DFT results

* NaAu<sub>3</sub>Te<sub>2</sub> (P-3m1, trigonal): HSE06 theoretical minimum direct energy gap 1.80 eV, mass density 7.52 g/cm^3
* LiPbAlF6 (P6322): r2SCAN E<sub>form</sub> -3.3 eV per atom
* CrV<sub>2</sub>SbO<sub>8</sub> (C2/m, monoclinic), transition: Curie: r²SCAN+U fit to orders, Monte Carlo Curie point from a fit to magnetic orderings 111 K
* YV<sub>2</sub>Si<sub>2</sub> (I4/mmm, tetragonal): PBE net magnetic moment μ 0.0 μB per atom
* Ba2LaCoO (C2/m): r2SCAN E<sub>form</sub> -1.0 eV per atom
* Ba<sub>2</sub>CrNbO<sub>6</sub> (Fm-3m, cubic): r2SCAN E<sub>form</sub> -3.1 eV per atom
* Ag<sub>2</sub>BaSnS<sub>4</sub> (I-42m, tetragonal): HSE06 net magnetic moment μ 0.0 μB per atom
* delafossite CuTaN<sub>2</sub> (R-3m, rhombohedral): HSE06 theoretical minimum direct energy gap 1.83 eV, mass density 9.12 g/cm^3, energy above the convex hull of competing phases 137 meV atom⁻¹